DFT results

Ti2NbO6 [P-31m] / G₀W₀@r2SCAN / Fermi-level band narrowing in r2SCAN-based single-shot GW 13 % / occupied bandwidth from G₀W₀ on top of r²SCAN 0.40 eV / Z(E<sub>F</sub>) from r2SCAN-based G0W0 0.544
Hf2Se3 [Cc] / G₀W₀@r2SCAN / Fermi-level band narrowing in r2SCAN-based single-shot GW -1 % / occupied bandwidth from G₀W₀ on top of r²SCAN 1.34 eV / Z(E<sub>F</sub>) from r2SCAN-based G0W0 0.689
InTaS2 [P-6m2] / G₀W₀@r2SCAN / Fermi-level band narrowing in r2SCAN-based single-shot GW 2 % / occupied bandwidth from G₀W₀ on top of r²SCAN 8.38 eV / Z(E<sub>F</sub>) from r2SCAN-based G0W0 0.697
Nb3SeS3 [P21/m] / G₀W₀@r2SCAN / Fermi-level band narrowing in r2SCAN-based single-shot GW -1 % / occupied bandwidth from G₀W₀ on top of r²SCAN 7.69 eV / Z(E<sub>F</sub>) from r2SCAN-based G0W0 0.677
rhombohedral Hf<sub>2</sub>Te<sub>3</sub> [R-3] / G₀W₀@r2SCAN / Fermi-level band narrowing in r2SCAN-based single-shot GW 2 % / occupied bandwidth from G₀W₀ on top of r²SCAN 6.92 eV / Z(E<sub>F</sub>) from r2SCAN-based G0W0 0.685
trigonal AsF<sub>6</sub>Hg<sub>3</sub> [P-31m] / G₀W₀@r2SCAN / Fermi-level band narrowing in r2SCAN-based single-shot GW -13 % / occupied bandwidth from G₀W₀ on top of r²SCAN 9.77 eV
orthorhombic KNb<sub>2</sub>S<sub>4</sub> [Imm2] / G₀W₀@r2SCAN / Fermi-level band narrowing in r2SCAN-based single-shot GW -2 % / occupied bandwidth from G₀W₀ on top of r²SCAN 0.57 eV / Z(E<sub>F</sub>) from r2SCAN-based G0W0 0.595
1T-LiTiS2 [P-3m1] / G₀W₀@r2SCAN / Fermi-level band narrowing in r2SCAN-based single-shot GW 10 % / occupied bandwidth from G₀W₀ on top of r²SCAN 6.97 eV / Z(E<sub>F</sub>) from r2SCAN-based G0W0 0.545
trigonal Bi<sub>4</sub>InTe<sub>7</sub> [P-3m1] / G₀W₀@r2SCAN / Fermi-level band narrowing in r2SCAN-based single-shot GW -7 % / occupied bandwidth from G₀W₀ on top of r²SCAN 6.04 eV / Z(E<sub>F</sub>) from r2SCAN-based G0W0 0.745
hexagonal CHf<sub>2</sub>Pb [P6<sub>3</sub>/mmc] / G₀W₀@r2SCAN / Fermi-level band narrowing in r2SCAN-based single-shot GW -1 % / occupied bandwidth from G₀W₀ on top of r²SCAN 6.95 eV / Z(E<sub>F</sub>) from r2SCAN-based G0W0 0.751
orthorhombic In<sub>3</sub>SbTe<sub>2</sub> [Immm] / G₀W₀@r2SCAN / Fermi-level band narrowing in r2SCAN-based single-shot GW 0.00 % / occupied bandwidth from G₀W₀ on top of r²SCAN 7.04 eV / Z(E<sub>F</sub>) from r2SCAN-based G0W0 0.746
tetragonal InPb<sub>4</sub>Te<sub>5</sub> [I4/mmm] / G₀W₀@r2SCAN / Fermi-level band narrowing in r2SCAN-based single-shot GW -5 % / occupied bandwidth from G₀W₀ on top of r²SCAN 5.94 eV / Z(E<sub>F</sub>) from r2SCAN-based G0W0 0.732
trigonal Ba<sub>2</sub>O<sub>9</sub>Ta<sub>3</sub> [P-3m1] / G₀W₀@r2SCAN / Fermi-level band narrowing in r2SCAN-based single-shot GW 0.00 % / occupied bandwidth from G₀W₀ on top of r²SCAN 0.52 eV / Z(E<sub>F</sub>) from r2SCAN-based G0W0 0.632
monoclinic O<sub>26</sub>Pb<sub>11</sub>Ta<sub>5</sub> [C2/m] / G₀W₀@r2SCAN / Fermi-level band narrowing in r2SCAN-based single-shot GW -52 % / occupied bandwidth from G₀W₀ on top of r²SCAN 0.90 eV / Z(E<sub>F</sub>) from r2SCAN-based G0W0 0.751
rhombohedral In<sub>3</sub>Se<sub>2</sub> [R-3m] / G₀W₀@r2SCAN / Fermi-level band narrowing in r2SCAN-based single-shot GW -3 % / occupied bandwidth from G₀W₀ on top of r²SCAN 7.90 eV / Z(E<sub>F</sub>) from r2SCAN-based G0W0 0.735
triclinic Li<sub>4</sub>O<sub>12</sub>Ta<sub>3</sub>Te [P1] / G₀W₀@r2SCAN / Fermi-level band narrowing in r2SCAN-based single-shot GW -5 % / occupied bandwidth from G₀W₀ on top of r²SCAN 0.74 eV / Z(E<sub>F</sub>) from r2SCAN-based G0W0 0.544